DFT results

With WC, we obtain for CoLuH3 (1 0 0) [Cmcm] (3.5 Å thick) (remark: doubtful: it includes the strain energy of another functional's geometry) a surface energy σ of 1.60 J/m².
Calculations on TiRb2F5 (0 1 0) [Immm] (9.5 Å thick) with MACE-MPA-0 (machine-learned potential) yield a surface energy σ of 0.42 J/m².
With AM05, we obtain for Ag6CaSr2 (10-10) [P6/mmm] (21.2 Å thick) (remark: doubtful: it includes the strain energy of another functional's geometry) a surface energy σ of 0.85 J/m².
With GGA-PBEsol, we obtain for the (001) surface of Sc2TiMnSi2 [P-4m2] (14.1 Å film) a surface energy σ of 1.21 J/m².